First-principles data

1. Rb2CdF2Cl2 (I4/mmm): PET-MAD-S 1.6 (machine-learned potential) volume 23.7 Å³/atom
2. rhombohedral SnGeSeTe (#160): DFT (PBEsol) volume 26.4 Å³/atom
3. tetragonal La-Ag-Zn compound La5AgZn4 (#123): DFT (r2SCAN) volume 26.7 Å³/atom
4. monoclinic KGeH3 (#11): DFT (r2SCAN) volume 16.8 Å³/atom